Simulation summary

* wurtzite ZnS (P63mc): r2SCAN cohesive energy E<sub>coh</sub> 3.19 eV/atom [experimental value: ZnS (phase not stated): cohesive energy = 3.18 eV per atom (heats of formation)]
* B1 GdN: r2SCAN+rVV10 cohesive energy E<sub>coh</sub> 6.41 eV/atom
* Ga<sub>2</sub>BaSi<sub>2</sub>O<sub>8</sub> (C2/c): r2SCAN+rVV10 cohesive energy E<sub>coh</sub> 5.94 eV/atom
* Mg<sub>10</sub>Si<sub>3</sub>O<sub>18</sub>H<sub>4</sub> (Pnn2): r2SCAN+rVV10 cohesive energy E<sub>coh</sub> 5.42 eV/atom